Calculated properties

crystal; space group; method; V/N [Å^3/atom]
rhombohedral NaBa2AgBr6; R3, #146; r²SCAN+D3(BJ)-ATM; 34
orthorhombic aluminum monosulfide; Pnnm, #58; PBEsol; 23
triclinic Lu5InWO12; P1, #1; PET-OMAD-S (machine-learned potential); 13
rhombohedral ZnReO3; R-3, #148; r²SCAN+rVV10; 10